First-principles data

Calculations on the reaction MoBr4* + H* → MoBr3* + HBr* on Si-terminated hexagonal MoSi2(10-11) with optB88-vdW//rev-vdW-DF2 (remark: the same calculation in rev-vdW-DF2 missed its lab check; the surface itself rearranges; only an estimate, as no saddle converged; further bonds break past the saddle) yield a reaction barrier referenced to the separately adsorbed reactants of 1.68 eV.
With RPBE//rev-vdW-DF2, we obtain for Rh(CH2CHCH2)(CO)2_ad on the RhAl(110) facet terminated by both Al and Rh in the presence of 15.8 preadsorbed aluminum atoms per nm² (slab cell with a surface area of 1.01 nm²) (remark: the same calculation in rev-vdW-DF2 missed its lab check on clean surfaces; the surface itself rearranges) an E_ads (negative if bound) of -0.48 eV.
Calculations on Mn on Ta's site in ferroelectric LiTaO3 in R3c with DD-RSH-CAM (remark: this charge state isn't settled) yield a shortest Mn–O bond length, q = -1 of 1.85 Å, a distance of the Mn atom from the lattice site, charge -1 of 0.04 Å, a shortest Mn–O bond length, q = -2 of 1.91 Å, a distance of the Mn atom from the lattice site, charge -2 of 0.05 Å, a shortest Mn–O bond length, q = -3 of 2.08 Å and a distance of the Mn atom from the lattice site, charge -3 of 0.00 Å.
Calculations on substitutional Cd in germanium (lowest formation energy configuration for each q) with HSE06 yield a V_rel (q = 0) of 11.4 Å3, a formation energy sensitivity to equibiaxial tensile strain in the (001) plane for the defect with charge 0, ∂E_form/∂ε of -67 meV/%, a strain derivative of the defect formation energy for uniaxial stress along [110] (tensile strain positive), charge state 0, minimum over defect orientations of -58 meV/% and a strain sensitivity of the defect formation energy under [110] uniaxial tensile stress, signed maximum over orientations (q = 0) of -7 meV/%.
Calculations on the band of the rock of NH2 bonded to Si (mixed with the bend of CH bonded to two C and Ru; 2 modes per cell) at the reacting site after the step N-H* + RuCp2 → N-Ru(C5H5)* + CpH on β-Si3N4(0001) with 6.0 NH2 and 6.0 NH per nm² (1.5 nm² cell) with r²SCAN+rVV10 (remark: the product may have lower forms) yield a fraction of the band's vibrational character from the assigned motion of 63 %.
With transition-state theory on r²SCAN+rVV10, we obtain for the reaction Sn-O + CH3OH → Sn-OCH3 + H-O of one molecule with one Sn-O bond in SnO2 (amorphous) (one site selected for a low-lying product, d(Sn–O) = 2.09 Å, ∠Sn–O–Sn = 106° and 124° involving this bond, attacked Sn with 6 O neighbors, leaving O with 3 Sn) (remark: not checked against measurements; a learned potential made the glass; other bonds change too; includes the molecule's move from another atom, where it may react more easily; a higher saddle may lie on the way; no tunnelling or back reaction) a log10 of the frequency factor in s⁻¹ at 25 °C, zero-point term included of 12.7, a log10 of the frequency factor in s⁻¹ at 400 °C, zero-point term included of 13.3 and a log10 of the frequency factor in s⁻¹ at 900 °C, zero-point term included of 13.5.
Calculations on Al on Zn's site with added H near the interface of amorphous Al2O3 on ZnO(11-20) (2.3 Å into the ZnO from interface 1) with r2SCAN (remark: one site in one model; this method missed its lab check) yield an O-H bond length, charge state +2 of 0.972 Å, a harmonic O-H stretch wavenumber, charge state +2 of 3585 cm⁻¹, a fundamental O-H stretch frequency (anharmonic), charge state +2 of 3362 cm⁻¹, a harmonic O-D stretching-mode wavenumber in the +2 charge state of 2610 cm⁻¹ and an anharmonically corrected O-D stretch wavenumber for charge state +2 of 2491 cm⁻¹.
With rev-vdW-DF2, we obtain for Ni(CH3CH(CH2)NC(CH3)NCH(CH3)CH3) adsorbed on Ni/Si-terminated NiSi(010) (axes b < a < c) a d(Ni_ads–Si_surf), shortest of 2.22 Å, a shortest bond between an Ni atom of the adsorbate and an Ni atom of the surface of 2.41 Å, a d(C_ads–Si_surf), shortest of 1.93 Å, a d(N_ads–Si_surf), shortest of 1.84 Å, a d(N_ads–Ni_surf), shortest of 2.09 Å and a longest C-C bond length in the adsorbate of 1.54 Å.
Calculations on single-layer CuInP2Se6 with the CuInP2S6 structure (biaxially strained by +2%, optimized starting from a polar structure, up-polarized) with PBEsol (remark: the same calculation in r2SCAN+rVV10 missed its lab check) yield a mobile cation height relative to the layer center, up positive of 1.303 Å.
With r²SCAN with semicore states, we obtain for an O atom (bonded to 1 In and 2 Ga at 1.83 to 2.16 Å) in amorphous In-Ga oxide (In:Ga = 1:2) (defect-free, quenched sample 5) (remark: such values missed their lab check; a learned potential made the glass) a ¹⁷O NMR quadrupolar coupling parameter C_Q of 4.78 MHz.
Calculations on Ca on Al's site next to interstitial Cu in alpha-Al2O3 in R-3c (charge -1, spin 1/2, about C3 symmetry, nucleus: O with 4 Al at 1.83 to 2.02 Å, 4.82 Å from the atom with the most spin, mean of 3 alike) with r²SCAN on HSE06 geometries (remark: this charge is never the stable one; in a test radical the isotropic part was over 25% off the all-electron value) yield an isotropic hyperfine parameter a for ¹⁷O of -7.28 MHz and an A_dip(¹⁷O) (A∥ = A_iso + 2A_dip) of -0.29 MHz.
Calculations on gaseous HfO2 (name: hafnium dioxide) with G0W0@ωB97X-D3(BJ)//ωB97X-D3(BJ) (remark: not checked against measurements) yield a binding energy of the occupied level numbered 7 from the HOMO, degenerate sets counted once of 25.3 eV and a binding energy of the occupied level numbered 8 from the HOMO, degenerate sets counted once of 25.8 eV.
With optB88-vdW//rev-vdW-DF2, we obtain for the reaction CO* → C* + O* on Si-terminated NbSi2(10-12) precovered with 11.7 O per nm² (1.53 nm² cell) (remark: not checked against measurements; the surface itself rearranges; the layer rearranges into a higher form than its reference, and a lower one may exist; the layer has a lower arrangement that the search missed; may include a further rebuilding of the surface) a ΔE of reaction with adsorbates at infinite separation of -0.99 eV.
With LAK with a full core hole on r²SCAN geometries, we obtain for a random O atom in amorphous indium gallium zinc oxide with an atomic ratio of In:Ga:Zn = 2:1:2 (defect-free) (remark: such values missed their lab check; a learned potential made the glass) an O K-edge absorption onset averaged over the 3 sites bonded to 2 In and 2 Ga (0.25 Mb threshold, 1 eV broadening, calibrated to the measured ZnO peak) of 532.25 eV, an arithmetic mean of the oxygen K-edge onsets of the 5 sites with bonds to 2 indium, 1 gallium and 1 zinc atoms (defined at 0.25 Mb, 1 eV spectral broadening, energy axis calibrated with the measured ZnO peak) of 531.99 eV, an O K-edge absorption onset averaged over the 8 sites bonded to 2 In and 2 Zn (0.25 Mb threshold, 1 eV broadening, calibrated to the measured ZnO peak) of 531.75 eV, an O K-edge absorption onset averaged over the 7 sites bonded to 3 In and 1 Zn (0.25 Mb threshold, 1 eV broadening, calibrated to the measured ZnO peak) of 531.45 eV, an arithmetic mean of the oxygen K-edge onsets of the 6 sites with bonds to 1 indium, 1 gallium and 1 zinc atoms (defined at 0.25 Mb, 1 eV spectral broadening, energy axis calibrated with the measured ZnO peak) of 531.94 eV and an arithmetic mean of the oxygen K-edge onsets of the 3 sites with bonds to 1 indium, 1 gallium and 2 zinc atoms (defined at 0.25 Mb, 1 eV spectral broadening, energy axis calibrated with the measured ZnO peak) of 532.08 eV.
Calculations on a shorted metal-ferroelectric-metal structure of Pca2_1 HfO2(001) with Mo(110) as top and bottom electrodes (8 cation planes thick, bcc Mo strained to fit the film, abrupt single-domain model, polarization counted from cubic fluorite, with 1 O added for each outermost cation at its top interface) with PBEsol on r²SCAN+rVV10 geometries (remark: not checked against measurements) yield a ΔΦBn (mean of top and bottom interfaces, up minus down polarization) of -0.38 eV.
Calculations on C diffusion along the Σ13 (31-40)[0001] symmetric tilt grain boundary in hcp Ru with r2SCAN (remark: this method missed its lab check) yield an activation energy Q for diffusion parallel to [0001], incl. any defect formation of 0.74 eV, an activation energy Q for diffusion parallel to [5-720], incl. any defect formation of 1.79 eV, an activation energy in the easiest direction minus the bulk value of -0.72 eV and a Qgb,min − Q_bulk + E_seg of -1.94 eV.
Calculations on an Y-for-Hf substitution complexed with an Al-for-Hf substitution in monoclinic hafnium(IV) oxide in P21/c, no. 14 (charge -1, spin 1/2, about C1 symmetry, nucleus: O with 1 Al at 1.88 Å, 1 Hf at 2.14 Å and 1 Y at 2.53 Å, with the most spin) with DD-PBE0 on HSE06 geometries (remark: this charge is never the stable one) yield an isotropic hyperfine parameter a for ¹⁷O of -54.4 MHz, an A_dip(¹⁷O) (A∥ = A_iso + 2A_dip) of -84.4 MHz, an eQV_zz/h at the ¹⁷O nucleus of -9.01 MHz and a Voronoi spin population of the atom of 0.535 electrons.
With ωB97M-V/SMD//B3LYP-D4, we obtain for the conversion of H2O and Si(OH)2(CF3)(OSiH3) to SiH3(OH) and Si(OH)3(CF3) in an aqueous medium (undissociated species, c = 1 mol/L, pure H2O as implicit solvent only) (remark: checked against only a few measurements) a ΔrG(25 °C) of 2.9 kJ mol⁻¹ and a ΔE_elec of reaction of 18.4 kJ mol⁻¹.
With transition-state theory with Eckart tunneling on r²SCAN-D4//ωB97X-D3(BJ), we obtain for the gas-phase protolysis Ni(CH2CHCH2)Cp + CH3CH2OH → Ni(CH3CH2O)Cp + CH3CHCH2 (remark: the same calculation in ωB97M-V missed its lab check on rates; needs a change of spin, so may be far slower; another path, which needs no crossing of spins, may set the rate) a log10(k∞/cm³ molecule⁻¹ s⁻¹) at 100 °C on the triplet surface of -23.7, a log10(k∞/cm³ molecule⁻¹ s⁻¹) at 200 °C on the triplet surface of -21.8, a log10(k∞/cm³ molecule⁻¹ s⁻¹) at 300 °C on the triplet surface of -20.4 and a log10(k∞/cm³ molecule⁻¹ s⁻¹) at 400 °C on the triplet surface of -19.5.
With HSE06 ΔSCF on r²SCAN+rVV10 geometries, we obtain for an O atom (in C2H6O3P; bonded to C and P; one of 2 alike) of the adsorbed product of the step O-H* + PO(OMe)3 → O-PO(OMe)2* + MeOH on (101)-oriented α-cristobalite SiO2 with a single-silanol surface concentration of 4.9 × 10¹⁴ cm⁻² (at a coverage of 0.61/nm²) (remark: its lab check passed, but had no case like this; the product may have lower forms) an O 1s BE (vs. E_vac of the adsorbate-free surface, one-point calibration to experiment) of 539.32 eV and an oxygen 1s core-electron binding energy shift (ΔCEBE) from the same level in the substrate of 1.37 eV.
Calculations on a Ga atom (bonded to 5 O; 3.81 Å from the defect) at interstitial H (charge -1; as a hydroxyl; nearest metals Ga at 2.3 Å, Zn at 2.6 Å, Ga at 2.6 Å, In at 2.8 Å and Zn at 2.9 Å) in amorphous indium gallium zinc oxide with an atomic ratio of In:Ga:Zn = 1:4:1 with HSE06 on r²SCAN geometries (remark: such values missed their lab check; a learned potential made the glass; metals trap two of the electrons, and in HSE06 such forms are almost never as stable as charge +1; includes a lasting rearrangement of the glass) yield a ⁷¹Ga quadrupole coupling C_Q (eQV_zz/h) of -10.5 MHz.
Calculations on the reactant complex (RC) of the protolysis Al(C2H5)2Cl(g) + HCl(g) → Al(C2H5)Cl2(g) + C2H6(g) (in the singlet electronic state) with PBE0-D3(BJ)//ωB97X-D3(BJ) (remark: not checked against measurements) yield an enthalpy relative to the separated reactants at 298 K of -31.7 kJ mol⁻¹.
Calculations on a Ga atom (bonded to 4 O at 1.93 to 2.12 Å; 1.5 Å from the defect's centre; 1.8 Å into the amorphous InGaZnO4 from the interface) at an O vacancy (charge 0; 0.9 Å into the amorphous InGaZnO4 from the interface) in a stack of amorphous HfO2 on amorphous InGaZnO4 with PBEsol ΔSCF on HSE06 geometries (remark: atoms' shifts narrowly missed their lab check; one small model of the interface) yield a Ga 2p BE shift vs. the same atom without the defect of -0.34 eV, a Ga 2p chemical shift due to initial-state effects, relative to the same atom in the defect-free system of 0.45 eV and a screening part of the defect-induced Ga 2p core-level shift (same atom, with vs. without the defect) of -0.79 eV.
With HSE06-D3(BJ)//r²SCAN+rVV10, we obtain for the reaction O-H* + InI3 → O-InI2* + HI (first ligand exchange) on hydroxylated bixbyite In2O3(111) with 3.4×10¹⁴ cm⁻² bridging OH groups (in-plane supercell area 1.78 nm²) (remark: r2SCAN+rVV10 missed its lab check on barriers; a barrierless path may exist; a lower path may exist; no saddle was found) an activation energy from the adsorbed state of 2.32 eV.
With r²SCAN on HSE06 geometries, we obtain for a Cd-for-Ga substitution complexed with a B-for-Ga substitution in gallium mononitride (charge 0, spin 1/2, about C1 symmetry, nucleus: Ga with 4 N at 1.94 to 2.00 Å, 3.28 Å from the atom with the most spin) (remark: the isotropic part lacks core polarization; in a test radical the isotropic part was over 25% off the all-electron value) an A_iso(⁶⁹Ga) of -16.3 MHz and a dipolar hyperfine coupling T(⁶⁹Ga) (A∥ = A_iso + 2T) of 0.49 MHz.
With r2SCAN, we obtain for a N-for-C substitution complexed with a Mg-for-Si substitution in 4H-carborundum (lowest formation energy configuration for each q) (remark: not checked against measurements) a V_rel (q = 0) of 4.2 Å3, a formation energy sensitivity to equibiaxial tensile strain in the (001) plane for the defect with charge 0, ∂E_form/∂ε of -105 meV/%, a strain derivative of the defect formation energy for uniaxial stress along [100] (tensile strain positive), charge state 0, minimum over defect orientations of -70 meV/% and a strain sensitivity of the defect formation energy under [100] uniaxial tensile stress, signed maximum over orientations (q = 0) of 15 meV/%.
Calculations on a Zn atom (bonded to 4 O; 3.93 Å from the defect) at an O vacancy with one H 2.4 Å away (charge -1; as H on metal; the missing O was bonded to 1 Ga and 3 Zn; the metals nearest to the vacant site are Zn at 1.6 Å, Ga at 1.8 Å, Zn at 2.0 Å, Zn at 2.5 Å and Zn at 3.5 Å) in amorphous Ga-Zn-O with Ga:Zn = 1:2 with LAK on r²SCAN geometries (remark: such values missed their lab check; a learned potential made the glass; metals trap two of the electrons, and in HSE06 such forms are almost never as stable as charge +1) yield a ⁶⁷Zn quadrupolar coupling constant C_Q of 24.2 MHz.
With r²SCAN with semicore states, we obtain for an In atom (bonded to 5 O at 2.06 to 2.29 Å) in amorphous In-Zn-O with In:Zn = 1:2 (quenched, defect-free, sample ID 4) (remark: such values missed their lab check, which had only other elements; a learned potential made the glass) a ¹¹⁵In C_Q of -76 MHz.
With r²SCAN on HSE06 geometries, we obtain for H at an interstitial site complexed with an Y-for-Ti substitution in anatase (titanium(IV) oxide) (charge +1, spin 1/2, about Cs symmetry, nucleus: O with 3 Ti at 1.92 to 2.00 Å, 2.67 Å from the atom with the most spin, mean of 2 alike) (remark: a lower, rearranged state exists) a Voronoi spin population of the atom of 0.046 electrons.
Calculations on a shorted capacitor of polar (Pca21) Hf0.5Zr0.5O2 (001) between Ti-ended TiN(111) electrodes (8 cation planes thick, ordered alloy, rock-salt TiN strained to fit the film, abrupt single-domain model, polarization counted from cubic fluorite, with 1/2 O removed and 1/2 N added for each outermost cation at its top interface, polarized away from the top interface, at the interface that the polarization points away from) with r²SCAN+rVV10 (remark: not checked against measurements; the film became distorted at an interface) yield a 2D density of Hf(film)···Ti(electrode) close contacts of 12.6 per nm², a closest Hf(film)···Ti(electrode) contact of 2.90 Å, a mean separation of film Hf and electrode Ti atoms in contact across the interface of 3.40 Å, a 2D density of Zr(film)···Ti(electrode) close contacts of 12.6 per nm², a closest Zr(film)···Ti(electrode) contact of 2.93 Å and a mean separation of film Zr and electrode Ti atoms in contact across the interface of 3.44 Å.
With RPBE-D3//r²SCAN+rVV10, we obtain for GaMe3 adsorbed on fluorinated wurtzite ZnO(0001), with 5.6 bridging F per nm² (coverage 0.92 per nm², intact) (remark: not checked against measurements; the slab has an unscreened polarization field) an adsorption energy E_ads (negative = exothermic) of -1.17 eV.
With ωB97X-D3(BJ), we obtain for WOF4 + H2O2 → WO(OOH)F3 + HF (gas-phase protonolysis) a ΔS_rxn at 298 K and 1 bar of -15.0 J/(mol K) and a ΔZPVE from reactants to products of -4.6 kJ mol⁻¹.